Calculated properties

Formula, Case, Functional, Remark, c-axis optical effective mass of the undoped host at the same electron density in the rigid-band approximation [m_e], "Conductivity effective mass perpendicular to c (pristine host, rigid-band model, same electron density) [m_e]"
InGaZnO4 (R3m) with F on 2.78% of the O sites (1.4×10²¹ cm⁻³), "crystal with Ga and Zn in separate layers, periodic array of neutral dopants, site beside 1 Ga and 3 Zn, at the undoped r2SCAN lattice, site symmetry m, no spin-orbit coupling", LAK on r2SCAN geometries, "the same calculation in HSE06 missed its lab check; another form is close in energy, and other methods may prefer it", 0.518, 0.444